First-principles data

Task: estimate the r²SCAN result for the Hf-Ti-Ru compound Hf2TiRu (P4/mmm, #123).
Answer: Fermi-level DOS including spin-orbit effects 0.92 per eV per atom and E_coh (SOC) 6.09 eV per atom

Q: What does r²SCAN give for TiNbAuGa (Pmmm)?
A: The Fermi-level DOS including spin-orbit effects is 0.56 per eV per atom.

Q: What does r²SCAN give for Ca2Pd6BSb (R-3m)?
A: The Fermi-level DOS including spin-orbit effects is 0.43 per eV per atom.

Q: What does r²SCAN give for CaNi4Ir2 (I4/mmm)?
A: The Fermi-level DOS including spin-orbit effects is 0.79 per eV per atom and the E_coh (SOC) is 4.87 eV per atom.

Task: estimate the r²SCAN result for the Sc-Hf-Fe compound Sc2Hf3Fe2 (C2/m, #12).
Answer: Fermi-level DOS including spin-orbit effects 0.83 per eV per atom and E_coh (SOC) 5.05 eV per atom

Q: What does r²SCAN give for the Ag-Au-In compound Ag2Au2In (C2/m, #12)?
A: The Fermi-level DOS including spin-orbit effects is 0.27 per eV per atom.

Q: What does r²SCAN give for the Ru-Rh-Pt compound Ru2Rh6Pt (C2/m, #12)?
A: The Fermi-level DOS including spin-orbit effects is 1.08 per eV per atom and the E_coh (SOC) is 5.43 eV per atom.

Task: estimate the r²SCAN result for the Ti-Pd-Au compound Ti2Pd4Au3 (C2/m, #12).
Answer: Fermi-level DOS including spin-orbit effects 0.53 per eV per atom

Task: estimate the r²SCAN result for AuHf4N2S (P-6m2, #187).
Answer: Fermi-level DOS including spin-orbit effects 0.35 per eV per atom

Task: estimate the r²SCAN result for the Ir-Pt compound Ir7Pt (Fm-3m, #225).
Answer: Fermi-level DOS including spin-orbit effects 1.02 per eV per atom and E_coh (SOC) 6.18 eV per atom

Q: What does r²SCAN give for the Ta-W-Mo compound TaWMo (P3m1, #156)?
A: The Fermi-level DOS including spin-orbit effects is 0.42 per eV per atom.

Q: What does r²SCAN give for calcium palladium telluride (CaPdTe) (P6_3mc, #186)?
A: The Fermi-level DOS including spin-orbit effects is 0.004 per eV per atom.

Q: What does r²SCAN give for lithium protactinium zirconium selenide (Li3Pa3ZrSe8) (R-3m, #166)?
A: The Fermi-level DOS including spin-orbit effects is 0.80 per eV per atom.

Task: estimate the r²SCAN result for the Hf-V-Ni compound Hf2V3Ni (R-3m, #166).
Answer: Fermi-level DOS including spin-orbit effects 0.90 per eV per atom and E_coh (SOC) 5.25 eV per atom

Task: estimate the r²SCAN result for Ca2NiAu3Ga4 (P-4m2).
Answer: Fermi-level DOS including spin-orbit effects 0.43 per eV per atom

Task: estimate the r²SCAN result for the Hf-Ti-Co-Ni compound HfTiCoNi (F-43m, #216).
Answer: Fermi-level DOS including spin-orbit effects 0.77 per eV per atom and E_coh (SOC) 5.31 eV per atom

Q: What does r2SCAN+rVV10 give for the Ca-Sc-Bi compound CaScBi (P4/nmm, #129)?
A: The Fermi-level DOS including spin-orbit effects is 0.71 per eV per atom.

Q: What does r²SCAN give for the Ta-Mo compound Ta5Mo3 (C2/m, #12)?
A: The Fermi-level DOS including spin-orbit effects is 0.76 per eV per atom.

Task: estimate the r²SCAN result for titanium niobium antimonide (Ti2NbSb2) (Cmc2_1, #36).
Answer: Fermi-level DOS including spin-orbit effects 0.79 per eV per atom

Task: estimate the r²SCAN result for the Ba-Ir-Pt-Au compound Ba6IrPt2Au (R3, #146).
Answer: Fermi-level DOS including spin-orbit effects 0.61 per eV per atom

Task: estimate the r²SCAN result for the Ni-Ru-Ir compound NiRu2Ir3 (C2/m, #12).
Answer: Fermi-level DOS including spin-orbit effects 0.88 per eV per atom and E_coh (SOC) 5.99 eV per atom

Task: estimate the r²SCAN result for barium yttrium plutonium oxide (Ba4YPu3O12) (Im-3m, #229).
Answer: Fermi-level DOS including spin-orbit effects 0.76 per eV per atom

Q: What does r²SCAN give for the Pd-Pt-Zn compound Pd2PtZn3 (P4/mmm, #123)?
A: The Fermi-level DOS including spin-orbit effects is 0.19 per eV per atom.

Q: What does r²SCAN give for the W-Pd-Cu compound WPd2Cu (R3m, #160)?
A: The Fermi-level DOS including spin-orbit effects is 0.77 per eV per atom.

Task: estimate the r²SCAN result for Pd8SnGe2 (C2/m).
Answer: Fermi-level DOS including spin-orbit effects 0.38 per eV per atom

Task: estimate the r²SCAN result for nickel tin boride (Ni20Sn3B6) (Fm-3m, #225).
Answer: Fermi-level DOS including spin-orbit effects 0.65 per eV per atom

Q: What does r²SCAN give for the Rh-In-Sn compound RhInSn2 (Cmcm, #63)?
A: The Fermi-level DOS including spin-orbit effects is 0.36 per eV per atom.

Task: estimate the r²SCAN result for the Ba-In-Sn compound Ba2In3Sn (Cm, #8).
Answer: Fermi-level DOS including spin-orbit effects 0.38 per eV per atom

Task: estimate the r²SCAN result for AgAu5 (P4/mmm).
Answer: Fermi-level DOS including spin-orbit effects 0.28 per eV per atom

Task: estimate the r²SCAN result for Mg2SnN (P63/mmc).
Answer: Fermi-level DOS including spin-orbit effects 0.24 per eV per atom

Q: What does r²SCAN give for Pt2Cu3Au2 (C2/m)?
A: The Fermi-level DOS including spin-orbit effects is 0.38 per eV per atom.

Q: What does r²SCAN give for the Ca-Rh-Pd-Sn compound Ca2RhPdSn4 (Amm2, #38)?
A: The Fermi-level DOS including spin-orbit effects is 0.38 per eV per atom.